DFT results

1. LaAuTe₂ (C2/m, No. 12): PBEsol volume 32.1 A^3/atom